4H-SiC(11-20) with an overlayer of SiO2, O atom (bonded to 1 H at 0.97 Å and 2 Si at 1.79 to 1.80 Å; bonded to the added H; 0.5 Å into the amorphous SiO2 from the interface) at N on C's site with added H (charge +2; 0.5 Å into the 4H-SiC from the interface) in a stack / HSE06 ΔSCF (remark: atoms' shifts narrowly missed their lab check; one small model of the interface) / XPS binding-energy shift of O 1s from the same atom's defect-free value: 4.42 eV
amorphous multicomponent oxide with In, Ga and Zn cations in a mole ratio of 5:1:3, O atom (neighbours Zn at 2.02 Å (which has 5 O), In at 2.03 Å (5 O), In at 2.05 Å (6 O)), quenched structure 5, no defects / r2SCAN ΔSCF (remark: not checked against measurements; a learned potential made the glass) / EB(O 1s) − ⟨EB(O 1s, defect-free film)⟩: -0.39 eV
amorphous InGaZnO4 capped with amorphous SiO2, O atom (bonded to 2 Si at 1.60 to 1.63 Å with an angle of 158°; 4.6 Å from the defect's centre; 1.3 Å into the amorphous SiO2 from the interface) at an O vacancy with added F (charge +1; 5.7 Å into the amorphous SiO2 from the interface) in a stack / PBEsol ΔSCF on HSE06 geometries (remark: atoms' shifts narrowly missed their lab check; one small model of the interface) / XPS binding-energy shift of O 1s from the same atom's defect-free value: 2.23 eV / initial-state term of ΔEB(O 1s) relative to the same atom in the defect-free model: 1.50 eV / screening part of the defect-induced O 1s core-level shift (same atom, with vs. without the defect): 0.73 eV
amorphous InGa3Zn2O8 capped with amorphous HfO2, O atom (bonded to 1 H at 0.98 Å and 2 Hf at 2.22 to 2.40 Å; bonded to the added H; 0.7 Å into the amorphous InGa3Zn2O8 from the interface) at interstitial H (charge +1; 0.9 Å into the amorphous InGa3Zn2O8 from the interface) in a stack / r2SCAN ΔSCF on HSE06 geometries (remark: atoms' shifts narrowly missed their lab check; one small model of the interface) / XPS binding-energy shift of O 1s from the same atom's defect-free value: 1.68 eV
Ga-Zn-O in the amorphous phase (Ga:Zn at. ratio 1:1), O atom (neighbours Ga at 1.90 Å (which has 4 O), Ga at 1.93 Å (3 O), Zn at 2.06 Å (4 O), Zn at 2.20 Å (4 O); 2.77 Å from the defect) at an O vacancy holding one H (charge +1; as H on metal; the missing O was bonded to 2 Ga and 1 Zn; nearest metals Ga at 1.8 Å, Ga at 2.7 Å, Zn at 3.0 Å, Zn at 3.5 Å and Ga at 3.6 Å) / r2SCAN ΔSCF (remark: not checked against measurements; a learned potential made the glass; without the cell's charged background, about 0.2 eV higher per unit of positive charge) / EB(O 1s) − ⟨EB(O 1s, defect-free film)⟩: 0.89 eV
m-HfO2(001) on a-SiO2, O atom (bonded to 4 Hf at 2.10 to 2.24 Å; 3.1 Å from the defect's centre; 2.6 Å into the monoclinic HfO2 from the interface) at an O vacancy (charge +2; 0.8 Å into the monoclinic HfO2 from the interface) in a stack / PBEsol ΔSCF on HSE06 geometries (remark: atoms' shifts narrowly missed their lab check; one small model of the interface) / O 1s XPS chemical shift from the mean line inside the monoclinic HfO2 layer of the defect-free stack: 0.80 eV / initial-state term of ΔEB(O 1s) relative to the mean EB inside defect-free monoclinic HfO2: 0.75 eV / final-state term of ΔEB(O 1s) relative to the mean EB inside defect-free monoclinic HfO2: 0.05 eV
In-Ga-O in the amorphous phase (In:Ga at. ratio 1:1), O atom (of a hydroxyl; neighbours Ga at 1.98 Å (which has 5 O), In at 2.03 Å (4 O); H at 0.990 Å; 0.99 Å from the defect) at interstitial H (charge +1; as a hydroxyl; nearest metals In at 2.4 Å, Ga at 2.4 Å, Ga at 2.5 Å, In at 2.6 Å and In at 3.8 Å) / r2SCAN ΔSCF (remark: a learned potential made the glass; without the cell's charged background, about 0.2 eV higher per unit of positive charge) / EB(O 1s) − ⟨EB(O 1s, defect-free film)⟩: 1.60 eV
amorphous In-Ga-Zn oxide (In:Ga:Zn = 2:3:1), O atom (of a hydroxyl; neighbours Zn at 1.97 Å (which has 4 O), In at 2.14 Å (5 O), In at 2.55 Å (6 O); H at 0.974 Å; 0.97 Å from the defect) at interstitial H (charge +1; as a hydroxyl; nearest metals Zn at 2.3 Å, Ga at 2.6 Å, In at 2.6 Å, In at 2.7 Å and Ga at 2.9 Å) / LAK ΔSCF on r2SCAN geometries (remark: a learned potential made the glass; without the cell's charged background, about 0.2 eV higher per unit of positive charge) / EB(O 1s) − ⟨EB(O 1s, defect-free film)⟩: 1.63 eV
RuAl(110) (clean surface), O atom (bonded to H and C, and to Ru of the surface) of intact adsorbed phenol, at a coverage of 1.00/nm² / PBEsol ΔSCF on r2SCAN+rVV10 geometries (remark: not checked against measurements) / core-level O 1s binding-energy shift (relative to O bonded to H and C in gaseous phenol, after adding the adsorbate-free surface's work function): -1.12 eV
(0001) GaN capped with Al2O3, O atom (bonded to 3 Al at 1.79 to 1.85 Å; 2.5 Å from the defect's centre; 1.0 Å into the amorphous Al2O3 from the interface at the N face (000-1) of GaN) at an N vacancy (charge +3; 0.9 Å into the GaN from the interface at the N face (000-1) of GaN) in a stack / PBEsol ΔSCF on HSE06 geometries (remark: atoms' shifts narrowly missed their lab check; one small model of the interface; the glass has partly ordered) / O 1s CLS vs. mean BE inside defect-free a-Al2O3: 1.69 eV / oxygen 1s chemical shift excluding final-state screening, referred to the average photoemission line inside the amorphous Al2O3 film without the defect: 2.00 eV / O 1s CLS, screening part (ref. mean line inside defect-free a-Al2O3): -0.31 eV
Pt(111), with a quarter layer of O in fcc hollows (2×2), O atom (in OH; bonded to H, and to Pt of the surface) of reacted acetic acid (split into C2H3O (on O and Pt) and OH (on Pt)), coverage 0.94 per nm² / RPBE ΔSCF on r2SCAN+rVV10 geometries (remark: not checked against measurements; other products may be lower) / O 1s BE shift (adsorbate-free surface WF added, ref. O bound to H and C in AcOH gas): -5.03 eV
amorphous multicomponent oxide with In, Ga and Zn cations in a mole ratio of 1:1:4, O atom (neighbours Ga at 1.86 Å (which has 4 O), Zn at 1.93 Å (4 O), In at 2.13 Å (3 O); 2.64 Å from the defect) at an O vacancy (charge 0; the missing O was bonded to 1 In and 2 Zn; nearest metals Zn at 1.6 Å, Zn at 1.7 Å, In at 1.8 Å, Zn at 2.8 Å and In at 3.0 Å) / HSE06 ΔSCF on r2SCAN geometries (remark: not checked against measurements; a learned potential made the glass) / EB(O 1s) − ⟨EB(O 1s, defect-free film)⟩: -0.45 eV
α-cristobalite SiO2(101) with 4.9 Q³ silanols/nm², O atom (in C2H6ClO3Si; bonded to O and Si) of the adsorbed product of the step O-SiMe2Cl* + O3 → O-SiMeCl(OOOMe)* (earlier: SiMe2Cl2 binds at O-H and loses Cl as HCl), at a coverage of 0.61/nm² / HSE06 ΔSCF on r2SCAN+rVV10 geometries (remark: not checked against measurements; the product may have lower forms; less sure, as electrons probably drifted into a level that the hole pulls down) / O 1s binding energy shift relative to O bonded to O in gas-phase O3: -2.80 eV
amorphous Ga2O3, O atom (neighbours Ga at 1.82 Å (which has 4 O), Ga at 1.87 Å (4 O), Ga at 2.11 Å (6 O)), defect-free, quenched sample 5 / HSE06 ΔSCF on r2SCAN geometries (remark: not checked against measurements; a learned potential made the glass) / EB(O 1s) − ⟨EB(O 1s, defect-free film)⟩: 0.21 eV
α-stannous oxide (space group P4/nmm, No. 129), H(i)–F(O) pair, charge 0, atom: O with 4 Sn at 2.20 to 2.30 Å and 1 F at 2.80 Å, 2.6 Å from the defect / r2SCAN ΔSCF (remark: such values missed their lab check) / O 1s XPS chemical shift relative to the defect-free host: 0.01 eV / initial-state O 1s binding-energy shift with respect to the pristine crystal: 0.10 eV / final-state relaxation contribution to the O 1s BE shift from the perfect-lattice value: -0.09 eV
HfO2 on Si(001) with an interfacial SiO2 layer, O atom (bonded to 2 Si at 1.61 Å with an angle of 134°; 2.6 Å from the defect's centre; 1.3 Å into the amorphous SiO2 from the Si/SiO2 interface at the channel's upper face) at interstitial O (charge 0; 0.8 Å into the Si from the Si/SiO2 interface at the channel's upper face) in a stack / PBEsol ΔSCF on HSE06 geometries (remark: atoms' shifts narrowly missed their lab check; one small model of the interface) / XPS binding-energy shift of O 1s from the same atom's defect-free value: 0.16 eV / initial-state term of ΔEB(O 1s) relative to the same atom in the defect-free model: -0.08 eV / screening part of the defect-induced O 1s core-level shift (same atom, with vs. without the defect): 0.24 eV
amorphous multicomponent oxide with In, Ga and Zn cations in a mole ratio of 1:3:6, O atom (neighbours Ga at 1.94 Å (which has 4 O), Zn at 2.00 Å (4 O), Zn at 2.05 Å (3 O), Zn at 2.10 Å (3 O); 2.64 Å from the defect) at interstitial H (charge -1; as H on metal; nearest metals Zn at 1.6 Å, Zn at 1.7 Å, Zn at 2.9 Å, Zn at 3.1 Å and Zn at 3.2 Å) / LAK ΔSCF on r2SCAN geometries (remark: not checked against measurements; a learned potential made the glass; usually not the lowest form at this charge; includes a lasting rearrangement of the glass; without the cell's charged background, about 0.2 eV higher per unit of positive charge) / EB(O 1s) − ⟨EB(O 1s, defect-free film)⟩: 0.11 eV
amorphous multicomponent oxide with In, Ga and Zn cations in a mole ratio of 1:2:1, O atom (of a hydroxyl; neighbours Ga at 1.84 Å (which has 4 O), In at 2.11 Å (6 O); H at 1.002 Å; 1.0 Å from the defect) at an O vacancy holding two H (charge +2; as one H on metal and a hydroxyl; the missing O was bonded to 1 In, 1 Ga and 1 Zn; nearest metals Zn at 1.9 Å, Ga at 2.1 Å, In at 2.9 Å, Ga at 3.3 Å and Ga at 3.3 Å) / r2SCAN ΔSCF (remark: a learned potential made the glass; without the cell's charged background, about 0.2 eV higher per unit of positive charge) / EB(O 1s) − ⟨EB(O 1s, defect-free film)⟩: 1.37 eV
amorphous multicomponent oxide with In, Ga and Zn cations in a mole ratio of 2:1:3, O atom (neighbours Zn at 1.87 Å (which has 3 O), Zn at 1.98 Å (4 O), Zn at 2.04 Å (4 O), Zn at 2.07 Å (5 O); 2.93 Å from the defect) at an O vacancy (charge +2; the missing O was bonded to 2 Ga and 1 Zn; nearest metals Ga at 1.4 Å, Zn at 2.2 Å, Ga at 2.5 Å, Zn at 2.7 Å and Zn at 2.8 Å) / LAK ΔSCF on r2SCAN geometries (remark: not checked against measurements; a learned potential made the glass; includes a lasting rearrangement of the glass; without the cell's charged background, about 0.2 eV higher per unit of positive charge) / EB(O 1s) − ⟨EB(O 1s, defect-free film)⟩: 0.69 eV
TaN(001)–amorphous Al2O3–TaN(001) junction, O atom (bonded to 3 Al at 1.74 to 1.90 Å; 3.6 Å into the amorphous Al2O3 from the electrode's outer plane) in a stack / PBEsol ΔSCF on r2SCAN geometries (remark: atoms' shifts narrowly missed their lab check; one small model of the interface; the stack has a lower, rebuilt form; the shift's zero is unsure by a few tenths of an eV) / O 1s binding energy shift relative to the average in amorphous Al2O3 at 3 to 5.5 Å from the metal: -0.30 eV / initial-state part of the O 1s XPS chemical shift, measured from the mean peak position 3–5.5 Å away from the metal in the amorphous Al2O3: -0.26 eV / final-state contribution to the O 1s core-level shift relative to the mean line in amorphous Al2O3 3 to 5.5 Å from the metal: -0.04 eV
adsorbate-free Rh(111), O atom (bonded to Mo) of intact adsorbed MoOCl4, at a coverage of 1.01/nm² / RPBE ΔSCF on r2SCAN+rVV10 geometries (remark: not checked against measurements; at best metastable, as a reacted form is lower; a charge-transfer final state, so the main line may lie higher) / BE(O 1s) + Φ(adsorbate-free surface) − BE(O 1s, O bonded to Mo in MoOCl4 gas): -3.89 eV
hydroxylated anatase TiO2(001), with 4.7 terminal OH per nm², O atom (in C6H18N3O3Ti; bonded to H and O; donating an H bond to O) of the adsorbed product of the step O-Ti(NMe2)3* + O3 → O-Ti(NMe2)2(NMeCH2-OOOH)* (earlier: Ti(NMe2)4 binds at O-H and loses NMe2 as HNMe2), coverage 0.78 per nm² / HSE06 ΔSCF on r2SCAN+rVV10 geometries (remark: not checked against measurements; the real surface's full reconstruction is left out; the product may have lower forms; less sure, as electrons probably drifted into a level that the hole pulls down) / O 1s binding energy shift relative to O bonded to O in gas-phase O3: -2.52 eV
amorphous multicomponent oxide with In, Ga and Zn cations in a mole ratio of 3:1:1, O atom (neighbours Zn at 1.88 Å (which has 4 O), In at 2.10 Å (5 O), In at 2.14 Å (6 O); 2.38 Å from the defect) at an O vacancy with one H 3.4 Å away (charge -1; as H on metal; the missing O was bonded to 2 In, 1 Ga and 1 Zn; the metals nearest to the vacant site are In at 1.9 Å, In at 1.9 Å, In at 2.5 Å, Zn at 2.5 Å and Ga at 3.3 Å) / r2SCAN ΔSCF (remark: not checked against measurements; a learned potential made the glass; metals trap two of the electrons, and in HSE06 such forms are almost never as stable as charge +1; without the cell's charged background, about 0.2 eV higher per unit of positive charge) / EB(O 1s) − ⟨EB(O 1s, defect-free film)⟩: -1.49 eV
a-InGaZnO4 model prepared by cooling at 270 K/ps, O atom (neighbours Ga at 1.87 Å (which has 4 O), Zn at 1.97 Å (4 O), Ga at 2.05 Å (4 O), Zn at 2.12 Å (4 O); 2.38 Å from the defect) at an O vacancy with one H 2.3 Å away (charge -1; as H on metal; the missing O was bonded to 2 In and 2 Zn; the metals nearest to the vacant site are Zn at 1.6 Å, In at 1.8 Å, Zn at 1.9 Å, In at 2.3 Å and Ga at 3.4 Å) / HSE06 ΔSCF on r2SCAN geometries (remark: not checked against measurements; a learned potential made the glass; it may ionize in a larger cell; metals trap two of the electrons, and in HSE06 such forms are almost never as stable as charge +1; without the cell's charged background, about 0.2 eV higher per unit of positive charge) / EB(O 1s) − ⟨EB(O 1s, defect-free film)⟩: 0.22 eV